- silicon (111) surface, initially bare with a (2×2) adatom and rest-atom structure, with 11.7 × 10¹⁴ H atoms/cm² adsorbed, removal of one surface atom as SiH3(g), 1.53 nm² cell: RPBE//r2SCAN+rVV10 (remark: not checked against measurements; a rebuilt layer, which a real surface needn't reach; an upper bound) removal energy of the most easily removed site found, with surface species providing any ligands 2.61 eV